Calculated properties

With r2SCAN, we obtain for CaInO2I (C2/m) a mean electron mass of 0.34 electron masses.
With PBEsol, we obtain for Hf2TiN2 (R-3m) (sheared by +3.38% between the [0001] and [1-100] axes) (remark: doubtful: the average over energy may be far from the value at the Fermi level itself, and can even change the other way) a density of states within about 0.2 eV of the Fermi level of 0.496 states/eV per atom.